DFT results

crystal & symmetry & case & method & remark & result & lab value \\
\hline
Nb & I4/mmm & W substituting for Nb, under +1.5% of biaxial strain in the (001) plane, 1 in 32 & DFT-PBEsol & - & density of states N(E) averaged over approximately E$_{F}$ ± 0.4 eV 1.298 states/eV per atom & - \\
SSb$_{2}$SeTe & R3m & - & MACE-MPA-0+D3(BJ) (machine-learned potential) & - & cell volume per atom 27 A^3/atom & - \\
ordered InSe$_{0.5}$S$_{0.5}$ & R3m & sheet, 3 layers thick & PBE+D3 & doubtful & ionization potential 6.0 eV & - \\
2H-tin disulfide & - & sheet, 2 layers thick & HSE06@PBE & - & theoretical band gap 2.3 eV & SnS2 (P-3m1): band gap 2.27 eV (monolayer) \\
C$_{6}$Ge$_{5}$Si & P31m & - & DFT-PBEsol & - & ΔE$_{f}$ 0.3 eV per atom & - \\
CdHgSSe & P3m1 & - & PET-OMAD-S (machine-learned potential) & - & VRH shear modulus G 14.00 GPa; polycrystalline Young's modulus (Hill) 38.63 GPa; elastic stiffness constant C$_{11}$ 73.27 GPa; elastic stiffness constant C$_{12}$ 47.49 GPa; elastic stiffness constant C$_{13}$ 38.59 GPa; elastic stiffness constant C$_{33}$ 85.27 GPa & - \\
hafnium trisulfide & P2$_{1}$/m & I dopant on a S site (site 1 of 3), 4.17% I doping, +1.5% biaxial strain in the (001) plane & PBE+D3(BJ) & doubtful & total magnetization of the cell 0.308 μB; highest spin moment of any atom 0.072 μB & - \\
Co$_{2}$Fe$_{3}$Ni & P4/mmm & - & DFT-PBE & - & lattice parameter along the a axis 2.882 Å; c-axis lattice parameter 8.328 Å & - \\
Ba$_{2}$O$_{6}$TiZr & P4mm & neutral H interstitial, 30 atoms/cell & revPBE & doubtful & total magnetization of the cell 0.259 μB; highest spin moment of any atom 0.073 μB & - \\
Sb3InGa2Se6Te3 & - & sheet & DFT (LDA) & - & theoretical band gap 0.2 eV & - \\
tantalum disulfide & R-3m & sheet, 3 layers thick & LDA (VWN) & - & density of states at the Fermi level 0.507 states/eV per atom & - \\
chromium(II) fluoride & P2$_{1}$/c & (001) facet, 11.8-Å-thick slab & DFT (r2SCAN) & - & WF 4.3 eV & - \\